{"formula": "bulk Ge (Fd-3m) containing Tl_Ge defects at a site fraction of 0.781% (3.4×10²⁰ cm⁻³)", "case": "periodic arrangement of neutral dopant atoms, undoped bulk r2SCAN cell dimensions, without spin-orbit coupling, E_CBM evaluated at L", "xc": "LAK on r2SCAN geometries", "remark": "not checked against measurements", "valence band edge shift due to doping (lowest split component) [eV]": -0.486, "spectral weight (SW) of the lowest of the levels split from the top of the valence band [%]": 11, "shift of the second-lowest VBM sublevel (doped − undoped) [eV]": 0.120, "spectral weight of the second-lowest sublevel of the split valence band edge [%]": 87}
{"formula": "cubic SiC (3C, F-43m) with 6.25% of the carbon atoms replaced by bismuth (3.0×10²¹ cm⁻³)", "case": "regularly spaced neutral dopants, constrained to the pristine r2SCAN cell, no SO coupling", "xc": "HSE06 on r2SCAN geometries", "remark": "not checked against measurements; its carriers are neither clearly free nor bound; the valence band edge is ill-defined", "valence band edge shift due to doping (lowest split component) [eV]": -0.744, "spectral weight (SW) of the lowest of the levels split from the top of the valence band [%]": 49, "shift of the second-lowest VBM sublevel (doped − undoped) [eV]": 0.901, "spectral weight of the second-lowest sublevel of the split valence band edge [%]": 44}
{"formula": "bulk GaN (P63mc) in which zinc occupies 2.78% of the gallium positions (impurity density 1.2×10²¹ cm⁻³)", "case": "regularly spaced neutral dopants, constrained to the pristine r2SCAN cell, no SO coupling", "xc": "DFT (r2SCAN)", "remark": "not checked against measurements", "valence band edge shift due to doping (lowest split component) [eV]": -0.307, "spectral weight (SW) of the lowest of the levels split from the top of the valence band [%]": 17, "shift of the second-lowest VBM sublevel (doped − undoped) [eV]": 0.148, "spectral weight of the second-lowest sublevel of the split valence band edge [%]": 81}
{"formula": "crystalline germanium (Fd-3m) doped to 1.4×10²¹ cm⁻³ with substitutional thallium (3.12 atomic percent)", "case": "periodic arrangement of neutral dopant atoms, undoped bulk r2SCAN cell dimensions, without spin-orbit coupling, E_CBM evaluated at L", "xc": "LAK on r2SCAN geometries", "remark": "not checked against measurements", "valence band edge shift due to doping (lowest split component) [eV]": -0.975, "spectral weight (SW) of the lowest of the levels split from the top of the valence band [%]": 11, "shift of the second-lowest VBM sublevel (doped − undoped) [eV]": 0.297, "spectral weight of the second-lowest sublevel of the split valence band edge [%]": 86}
{"formula": "N-doped 3C-SiC (F-43m, 4.5×10²⁰ cm⁻³, 0.926% of Si sites substituted)", "case": "ordered neutral dopants, r2SCAN lattice parameters of the pristine host, site symmetry 3m, spin-orbit coupling neglected", "xc": "TASK on r2SCAN geometries", "remark": "not checked against measurements", "shift of the lowest minority-spin VBM-derived level upon doping [eV]": -0.137, "spectral weight of the lowest VBM-derived level (minority spin) [%]": 20, "ΔE on doping, 2nd-lowest split VBM level (minority spin) [eV]": 0.003, "minority-spin spectral weight of the second-lowest VBM sublevel [%]": 65, "shift on doping of the third-lowest level into which the valence band edge splits (minority spin) [eV]": 0.486, "spectral weight of the third-lowest level into which the valence band edge splits (minority spin) [%]": 12}
{"formula": "Ge (Fd-3m) with In on 1.85% of the Ge sites (8.1×10²⁰ cm⁻³)", "case": "periodic array of neutral dopants, at the undoped r2SCAN lattice, no spin-orbit coupling, conduction band edge taken at L", "xc": "TASK on r2SCAN geometries", "remark": "not checked against measurements", "valence band edge shift due to doping (lowest split component) [eV]": -0.786, "spectral weight (SW) of the lowest of the levels split from the top of the valence band [%]": 9, "shift of the second-lowest VBM sublevel (doped − undoped) [eV]": 0.190, "spectral weight of the second-lowest sublevel of the split valence band edge [%]": 90}
{"formula": "crystalline SiGe (F-43m) containing 6.25 Tl_Ge impurities per hundred Ge sites (1.5×10²¹ cm⁻³)", "case": "non-SOC calculation, ordered alloy host at its undoped r2SCAN lattice constants, periodic neutral impurity array", "xc": "DFT (r2SCAN)", "remark": "not checked against measurements", "valence band edge shift due to doping (lowest split component) [eV]": -0.934, "spectral weight (SW) of the lowest of the levels split from the top of the valence band [%]": 12, "shift of the second-lowest VBM sublevel (doped − undoped) [eV]": 0.306, "spectral weight of the second-lowest sublevel of the split valence band edge [%]": 85}
{"formula": "Si3Ge (P-4m2) with N on 6.25% of the Ge sites (7.5×10²⁰ cm⁻³)", "case": "ordered alloy, periodic array of neutral dopants, at the undoped r2SCAN lattice, site symmetry m, no spin-orbit coupling", "xc": "TASK on r2SCAN geometries", "remark": "not checked against measurements; another form is close in energy, and other methods may prefer it", "shift of the lowest minority-spin VBM-derived level upon doping [eV]": -0.162, "spectral weight of the lowest VBM-derived level (minority spin) [%]": 7, "ΔE on doping, 2nd-lowest split VBM level (minority spin) [eV]": -0.101, "minority-spin spectral weight of the second-lowest VBM sublevel [%]": 45, "shift on doping of the third-lowest level into which the valence band edge splits (minority spin) [eV]": -0.028, "spectral weight of the third-lowest level into which the valence band edge splits (minority spin) [%]": 35}
{"formula": "bulk ZnO (P63mc) in which niobium occupies 6.25% of the zinc positions (impurity density 2.6×10²¹ cm⁻³)", "case": "regularly spaced neutral dopants, constrained to the pristine r2SCAN cell, no SO coupling", "xc": "LAK on r2SCAN geometries", "remark": "not checked against measurements", "shift of the lowest majority-spin VBM-derived level upon doping [eV]": -0.556, "majority-spin spectral weight of the lowest VBM sublevel [%]": 8, "energy shift on doping of the second-lowest component of the split valence band maximum in the majority-spin channel [eV]": -0.013, "majority-spin spectral weight carried by the second-lowest level arising from the splitting of the valence band maximum (VBM) [%]": 72}
{"formula": "indium-doped SiGe (F-43m) with a dopant concentration of 3.7×10²⁰ atoms/cm³ (1.56% of the silicon replaced)", "case": "non-SOC calculation, ordered alloy host at its undoped r2SCAN lattice constants, periodic neutral impurity array", "xc": "TASK on r2SCAN geometries", "remark": "not checked against measurements", "valence band edge shift due to doping (lowest split component) [eV]": -0.528, "spectral weight (SW) of the lowest of the levels split from the top of the valence band [%]": 11, "shift of the second-lowest VBM sublevel (doped − undoped) [eV]": 0.118, "spectral weight of the second-lowest sublevel of the split valence band edge [%]": 88}
{"formula": "diamond (Fd-3m) with N_C defects at a concentration of 2.8×10²¹ cm⁻³ (site fraction 1.56%)", "case": "ordered neutral dopants, r2SCAN lattice parameters of the pristine host, site symmetry 3m, spin-orbit coupling neglected", "xc": "TASK on r2SCAN geometries", "remark": "not checked against measurements", "shift of the lowest minority-spin VBM-derived level upon doping [eV]": -0.100, "spectral weight of the lowest VBM-derived level (minority spin) [%]": 66, "ΔE on doping, 2nd-lowest split VBM level (minority spin) [eV]": 0.159, "minority-spin spectral weight of the second-lowest VBM sublevel [%]": 30}
{"formula": "2H-WSe2 (P63/mmc) doped on the Se site to N/(N + Se) = 6.25% (2.0×10²¹ cm⁻³)", "case": "bulk layered structure, periodically repeated neutral impurities, r2SCAN+rVV10 lattice of the pure host, spin-orbit coupling not included", "xc": "r2SCAN on r2SCAN+rVV10 geometries", "remark": "not checked against measurements; its carriers are neither clearly free nor bound; the valence band edge is ill-defined", "valence band edge shift due to doping (lowest split component) [eV]": -0.419, "spectral weight (SW) of the lowest of the levels split from the top of the valence band [%]": 51, "shift of the second-lowest VBM sublevel (doped − undoped) [eV]": 1.032, "spectral weight of the second-lowest sublevel of the split valence band edge [%]": 39}
{"formula": "Zr-doped In2O3 (Ia-3, 6.25% of In sites substituted, 1.9×10²¹ cm⁻³)", "case": "periodically repeated neutral dopants, site with 6 O neighbors and point symmetry 2, r2SCAN lattice constants of the pristine host, no SOC", "xc": "LAK on r2SCAN geometries", "remark": "not checked against measurements; another form is close in energy, and other methods may prefer it", "valence band edge shift due to doping (lowest split component) [eV]": -0.155, "spectral weight (SW) of the lowest of the levels split from the top of the valence band [%]": 38, "shift of the second-lowest VBM sublevel (doped − undoped) [eV]": -0.064, "spectral weight of the second-lowest sublevel of the split valence band edge [%]": 51}
{"formula": "germanium-doped InP (F-43m) with a dopant concentration of 6.1×10²⁰ atoms/cm³ (3.12% of the phosphorus replaced)", "case": "regular array of uncharged dopant atoms, r2SCAN+rVV10-optimized cell of the undoped host, spin-orbit effects omitted", "xc": "LAK on r2SCAN geometries", "remark": "not checked against measurements", "valence band edge shift due to doping (lowest split component) [eV]": -0.418, "spectral weight (SW) of the lowest of the levels split from the top of the valence band [%]": 19, "shift of the second-lowest VBM sublevel (doped − undoped) [eV]": 0.201, "spectral weight of the second-lowest sublevel of the split valence band edge [%]": 80}
{"formula": "Nb-substituted In2O3 (Ia-3, 3.12% of In atoms replaced, dopant density 9.5×10²⁰ cm⁻³)", "case": "periodically repeated neutral dopants, site with 6 O neighbors and point symmetry 2, r2SCAN lattice constants of the pristine host, no SOC", "xc": "LAK on r2SCAN geometries", "remark": "not checked against measurements; another form is close in energy, and other methods may prefer it", "valence band edge shift due to doping (lowest split component) [eV]": -0.292, "spectral weight (SW) of the lowest of the levels split from the top of the valence band [%]": 8, "shift of the second-lowest VBM sublevel (doped − undoped) [eV]": -0.058, "spectral weight of the second-lowest sublevel of the split valence band edge [%]": 81}
{"formula": "In-substituted 4H-SiC (P63mc, 6.25% of Si atoms replaced, dopant density 3.0×10²¹ cm⁻³)", "case": "charge-neutral periodic doping, hexagonal site bonded to 4 carbon atoms, cell fixed to the undoped r2SCAN lattice, dopant site symmetry 3m, no spin-orbit interaction", "xc": "DFT (r2SCAN)", "remark": "not checked against measurements; another form is close in energy, and other methods may prefer it; its carriers are neither clearly free nor bound; the valence band edge is ill-defined", "shift of the lowest majority-spin VBM-derived level upon doping [eV]": -0.306, "majority-spin spectral weight of the lowest VBM sublevel [%]": 49, "energy shift on doping of the second-lowest component of the split valence band maximum in the majority-spin channel [eV]": 0.398, "majority-spin spectral weight carried by the second-lowest level arising from the splitting of the valence band maximum (VBM) [%]": 43}
{"formula": "ZnO:Sb (P6₃mc) with [Sb] = 5.9×10²⁰ cm⁻³ (1.39% of Zn sites)", "case": "ordered neutral dopants, r2SCAN lattice parameters of the pristine host, site symmetry 3m, spin-orbit coupling neglected", "xc": "LAK on r2SCAN geometries", "remark": "not checked against measurements; another form is close in energy, and other methods may prefer it", "valence band edge shift due to doping (lowest split component) [eV]": -0.275, "spectral weight (SW) of the lowest of the levels split from the top of the valence band [%]": 14, "shift of the second-lowest VBM sublevel (doped − undoped) [eV]": 0.039, "spectral weight of the second-lowest sublevel of the split valence band edge [%]": 81}
{"formula": "P42/mnm phase of SnO2 in which silicon substitutes for 2.08% of the tin atoms (5.7×10²⁰ dopants per cm³)", "case": "regularly spaced neutral dopants, constrained to the pristine r2SCAN cell, no SO coupling", "xc": "DFT (r2SCAN)", "remark": "not checked against measurements", "valence band edge shift due to doping (lowest split component) [eV]": -0.154, "spectral weight (SW) of the lowest of the levels split from the top of the valence band [%]": 18, "shift of the second-lowest VBM sublevel (doped − undoped) [eV]": 0.093, "spectral weight of the second-lowest sublevel of the split valence band edge [%]": 80}
{"formula": "4H-SiC (P63mc) with Te on 6.25% of the C sites (3.0×10²¹ cm⁻³)", "case": "periodic array of neutral dopants, site beside 4 Si (hexagonal), at the undoped r2SCAN lattice, site symmetry 3m, no spin-orbit coupling", "xc": "LAK on r2SCAN geometries", "remark": "not checked against measurements; another form is close in energy, and other methods may prefer it; the valence band edge is ill-defined", "valence band edge shift due to doping (lowest split component) [eV]": -0.432, "spectral weight (SW) of the lowest of the levels split from the top of the valence band [%]": 58, "shift of the second-lowest VBM sublevel (doped − undoped) [eV]": 1.164, "spectral weight of the second-lowest sublevel of the split valence band edge [%]": 34}
{"formula": "2H-MoTe2 (P63/mmc) with As on 2.08% of the Te sites (5.4×10²⁰ cm⁻³)", "case": "bulk layered crystal, periodic array of neutral dopants, at the undoped r2SCAN+rVV10 lattice, no spin-orbit coupling", "xc": "TASK on r2SCAN+rVV10 geometries", "remark": "not checked against measurements", "valence band edge shift due to doping (lowest split component) [eV]": -0.343, "spectral weight (SW) of the lowest of the levels split from the top of the valence band [%]": 18, "shift of the second-lowest VBM sublevel (doped − undoped) [eV]": 0.139, "spectral weight of the second-lowest sublevel of the split valence band edge [%]": 80}
{"formula": "crystalline InP (F-43m) containing 6.25 Si_P impurities per hundred P sites (1.2×10²¹ cm⁻³)", "case": "regular array of uncharged dopant atoms, r2SCAN+rVV10-optimized cell of the undoped host, spin-orbit effects omitted", "xc": "LAK on r2SCAN geometries", "remark": "not checked against measurements", "valence band edge shift due to doping (lowest split component) [eV]": -0.581, "spectral weight (SW) of the lowest of the levels split from the top of the valence band [%]": 13, "shift of the second-lowest VBM sublevel (doped − undoped) [eV]": 0.247, "spectral weight of the second-lowest sublevel of the split valence band edge [%]": 86}
{"formula": "Ga-doped 3C-SiC (F-43m, 4.5×10²⁰ cm⁻³, 0.926% of Si sites substituted)", "case": "regularly spaced neutral dopants, constrained to the pristine r2SCAN cell, no SO coupling", "xc": "DFT (r2SCAN)", "remark": "not checked against measurements", "valence band edge shift due to doping (lowest split component) [eV]": -0.210, "spectral weight (SW) of the lowest of the levels split from the top of the valence band [%]": 15, "shift of the second-lowest VBM sublevel (doped − undoped) [eV]": 0.070, "spectral weight of the second-lowest sublevel of the split valence band edge [%]": 84}
{"formula": "GaN:Ge (P6₃mc) with [Ge] = 9.2×10²⁰ cm⁻³ (2.08% of N sites)", "case": "regularly spaced neutral dopants, constrained to the pristine r2SCAN cell, no SO coupling", "xc": "TASK on r2SCAN geometries", "remark": "not checked against measurements; the valence band edge is ill-defined", "shift of the lowest majority-spin VBM-derived level upon doping [eV]": -0.145, "majority-spin spectral weight of the lowest VBM sublevel [%]": 72, "energy shift on doping of the second-lowest component of the split valence band maximum in the majority-spin channel [eV]": 0.790, "majority-spin spectral weight carried by the second-lowest level arising from the splitting of the valence band maximum (VBM) [%]": 22}
{"formula": "In2O3 (Ia-3) with Si on 6.25% of the In sites (1.9×10²¹ cm⁻³)", "case": "periodic array of neutral dopants, site beside 6 O, at the undoped r2SCAN lattice, site symmetry -3, no spin-orbit coupling", "xc": "HSE06 on r2SCAN geometries", "remark": "not checked against measurements; another form is close in energy, and other methods may prefer it", "valence band edge shift due to doping (lowest split component) [eV]": -0.292, "spectral weight (SW) of the lowest of the levels split from the top of the valence band [%]": 10, "shift of the second-lowest VBM sublevel (doped − undoped) [eV]": -0.094, "spectral weight of the second-lowest sublevel of the split valence band edge [%]": 12, "shift on doping of the third-lowest level into which the valence band edge splits [eV]": 0.060, "spectral weight of the third-lowest level into which the valence band edge splits [%]": 31}